1. orthorhombic PdAg₂ [Pnma], (0 0 1)-oriented surface, 13.6 Å film: optB88-vdW density of states N(E) averaged over approximately EF ± 0.2 eV 0.348 states/eV per atom
2. monoclinic Pd₂Au₂AgCu₂ [C2/m], (0 0 1)-oriented surface, 17.7 Å film: r²SCAN+SOC density of states N(E) averaged over approximately EF ± 0.2 eV 0.290 states/eV per atom
3. tetragonal Bi₂WO₆ [P4₂/mnm], neutral interstitial H, 36-atom cell: HSE computed largest eigenvalue gap in the neighborhood of the Fermi level 2.450 eV, computed energy of the lowest unoccupied state relative to the highest occupied state 2.450 eV, total spin magnetic moment of the cell 1 Bohr magnetons, largest atomic spin magnetic moment 0.767 Bohr magnetons
4. wolframite-type MgMoO4 [P2/c], Zr substituting for Mo, 12.5% Zr: GGA-PBEsol total spin magnetic moment of the cell 2 Bohr magnetons, largest atomic spin magnetic moment 0.333 Bohr magnetons
5. tetragonal LaIr₂SnGe [P4/nmm], Al-on-Ge substitution, 1 in 8: PET-OMat-S (machine-learned potential) energy of substitution -0.15 eV
6. tetragonal MgSc₄Zr [P4/mmm]: PET-MAD-S 1.6 (machine-learned potential) (remark: without LO-TO splitting) maximum zone-center phonon frequency (no LO-TO splitting) 239 cm^-1
7. monoclinic Y₂Sc₂AlN₅ [C2/m], (1 0 0)-oriented surface, 14.1 Å film: WC electron affinity 2.26 eV
8. tetragonal InGa₂AlAs₄ [I4̄], neutral In monovacancy, 40-atom cell: r²SCAN mean outward displacement of first-shell atoms from the defect site -0.246 angstrom, max. displacement of host atoms 0.247 angstrom
9. monoclinic Sr₃Au₂In₇ [C2/m], Sn-on-In substitution (7-fold site), 1 in 21: WC (remark: doubtful: it includes the strain energy of another functional's geometry) energy of substitution -0.08 eV
10. tetragonal MgLaZnIn₂ [I4̄m2]: MS0 density of states N(E) averaged over approximately EF ± 0.2 eV 0.277 states/eV per atom
11. orthorhombic Cr₃CN [Cmcm]: PET-OMat-S (machine-learned potential) GH 130.3 GPa, VRH-averaged elastic modulus E 341.6 GPa, polycrystalline Poisson's ratio ν (Hill average) 0.310, longitudinal wave speed cL in a polycrystal 8.308 km/s, aggregate shear-wave velocity VS 4.358 km/s, θD^el 702.7 K
12. MoNi2Zn, (110) film, about 7 Å thick, with Ti for the outermost Mo: r²SCAN work function 4.32 eV
13. Pd3V2S8 [P-3m1]: r²SCAN+D3(BJ) me* 0.88 m_0
14. monoclinic Pb₃GeO₈ [P2]: r²SCAN volume 12.6 Å³/atom
15. monoclinic K₅H₃F₂ [C2/m], (0 1 0)-oriented surface, 7.7 Å film: SevenNet-l3i5 (machine-learned potential) surface energy σ 0.36 J m-2
16. tetragonal Zn₃P₂, W-on-Zn substitution (site 1 of 3), 1 in 24: HSE (remark: doubtful: it includes the strain energy of another functional's geometry) energy of substitution 3.06 eV